We ran PET-MAD-S 1.6 (machine-learned potential) on Ca2SbCl in P3m1, no. 156 and found that its enthalpy of formation is -1.72 eV/atom. When GaAlSe3 in R3c, no. 161 is calculated with PBE, the enthalpy of formation is -0.59 eV/atom. When Hg4Te3Se in P-43m is calculated with PBE+D4, the enthalpy of formation is -0.09 eV/atom. We ran PBE on ordered Sn0.0625Si0.3125Ge0.625 in Imm2, no. 44 and found that its enthalpy of formation is 0.05 eV/atom. When hexagonal dinickel phosphide is calculated with PBEsol, the enthalpy of formation is -0.57 eV/atom. When Ni2P (P-62m) is measured, the formation enthalpy is -44 kcal/mol (298 K). When Fe3Co4Ni5 in Pmmm, no. 47 is calculated with RPBE (remark: doubtful: it includes the strain energy of another functional's geometry), the enthalpy of formation is -0.06 eV/atom. When NbP in I41md is calculated with PBE (remark: doubtful: it includes the strain energy of another functional's geometry), the enthalpy of formation is -1.03 eV/atom. We ran PET-OMat-S (machine-learned potential) on Zr6GaTe2 in P-62m, no. 189 and found that its enthalpy of formation is -0.60 eV/atom. When BaAgAs in P63/mmc is calculated with LDA (remark: doubtful: it includes the strain energy of another functional's geometry), the enthalpy of formation is -0.79 eV/atom. When ordered BiSI0.75Cl0.25 in Pm, no. 6 is calculated with SevenNet-0+D3(BJ) (machine-learned potential), the enthalpy of formation is -0.70 eV/atom. We ran MACE-MPA-0 (machine-learned potential) on ordered MgS0.75Te0.25 in Amm2, no. 38 and found that its enthalpy of formation is -1.23 eV/atom. We ran SCAN on V3BiSb in R-3m (remark: doubtful: it includes the strain energy of another functional's geometry) and found that its enthalpy of formation is -0.04 eV/atom. When thiospinel nickel cobalt sulfide is calculated with MACE-MPA-0 (machine-learned potential), the enthalpy of formation is -0.46 eV/atom. When ordered Hf0.5Zr2.5N4 in I-4, no. 82 is calculated with PBEsol, the enthalpy of formation is -1.43 eV/atom. When ordered In0.2Al0.8P0.6As0.4 in Imm2, no. 44 is calculated with MACE-MPA-0 (machine-learned potential), the enthalpy of formation is -0.49 eV/atom. We ran PBE+D3(BJ) on MoSeTe in P-3m1 and found that its enthalpy of formation is -0.45 eV/atom. We ran MACE-MPA-0 (machine-learned potential) on MgZn5O6 in P31m and found that its enthalpy of formation is -1.77 eV/atom. We ran PBEsol on Co3Cu3Al2 in R-3m, no. 166 and found that its enthalpy of formation is -0.12 eV/atom. We ran PBEsol on ordered Mg0.5Zn0.25Hg0.25Se0.25Te0.75 in Pm, no. 6 and found that its enthalpy of formation is -0.56 eV/atom. When B6P5N in Cm, no. 8 is calculated with PBEsol, the enthalpy of formation is -0.40 eV/atom. We ran MACE-MPA-0 (machine-learned potential) on ordered In0.4Al0.6As in C2, no. 5 and found that its enthalpy of formation is -0.38 eV/atom. We ran LDA on scandium tantalate (ScTaO4) in I-4m2, no. 119 (remark: doubtful: it includes the strain energy of another functional's geometry) and found that its enthalpy of formation is -3.55 eV/atom. When Cr8CN3 in C222, no. 21 is calculated with PBEsol, the enthalpy of formation is -0.37 eV/atom. When CsRbPtCl3Br3 in R3m is calculated with PBE, the enthalpy of formation is -1.22 eV/atom.